Simulation summary

Compound & Space group & System & Method & Remark & γ_surf [J/m2] \\
\hline
intermetallic PtPd₂Al(101) surface & I4/mcm & 6.7 Å thick film & HSE & doubtful: it includes the strain energy of another functional's geometry & 1.6 \\